When Mo3IrCuAl3 (space group P3m1) is calculated with DFT (PBE), the volume is 15.9 Å³ per atom.
When Zr2HfPb3O9 (space group P3m1, no. 156) ((0001) biaxial strain, ε∥ = +3%, ε⊥ = 0) is calculated with DFT (PBEsol), the lowest optical phonon at the zone centre (negative if imaginary) is 20.94 cm⁻¹, the mean electronic relative permittivity is 5.852, the long-wavelength refractive index (mean over directions) is 2.419 and the birefringence (extraordinary less ordinary index) is -0.081.
When SnBaO2 (space group Pma2, no. 28) is calculated with rev-vdW-DF2, the hole mass (harmonic mean over directions) is 0.590 m_e.
We ran PBE+U on Zn3CdMg2O6 (space group P3m1, no. 156) ((11-20) plane strained biaxially by +2.4%) and found that its mean electron mass is 0.24 electron masses.